Computed values

SnGeSi2O8 (space group P2/m) was studied in RS-DDH, where its calculated band gap E_g equals 5.28 eV.

Within DFT-HSE06, intermetallic ZnSc4Zr (space group P4/mmm) is found to have a calculated band gap E_g of 0.00 eV.

Sb4Se4I3Cl (space group Cm) was studied in HSE06+D3(BJ), where its calculated band gap E_g equals 1.13 eV.

the gallium aluminum phosphide Ga3AlP4 (space group P-43m) was studied in DFT-HSE06, where its calculated band gap E_g equals 2.31 eV.

Within DD-PBE0, ZnSiN2 (zinc silicon nitride) (space group P3m1) (uniaxial strain ε = -0.75% along [11-20]) is found to have a calculated band gap E_g of 2.12 eV.

Within DFT-HSE06, Al3As2Sb (space group Imm2) is found to have a calculated band gap E_g of 1.71 eV.

Within DFT-HSE06, the barium strontium silver antimonide BaSrAg2Sb2 (space group P-3m1) is found to have a calculated band gap E_g of 0.49 eV.

Within DFT-HSE06, the tantalum palladium phosphide TaPd2P2 (space group P-3m1) is found to have a calculated band gap E_g of 0.00 eV.

the calcium bismuth hafnium oxide CaBi2HfO6 (space group R3) was studied in GW (G0W0@r2SCAN), where its calculated band gap E_g equals 4.53 eV.

Within DFT-PBEsol, the cadmium mercury zinc selenide Cd3HgZn3Se7 (space group R3m) (in the Cd3HgZn3S7 lattice) is found to have a calculated band gap E_g of 0.32 eV.

intermetallic SrTl (space group Pm-3m) (in the SrCd lattice) was studied in DFT-PBEsol, where its calculated band gap E_g equals 0.00 eV.

Within r2SCANh+SOC, Rb2Au2SeS (space group Amm2) is found to have a calculated band gap E_g of 2.64 eV.